Simulation summary

With r2SCAN, we obtain for orthorhombic ZrHfO4 [Pmn2_1, orthorhombic] a largest Hf–ligand distance in the first coordination shell of 2.576 angstrom.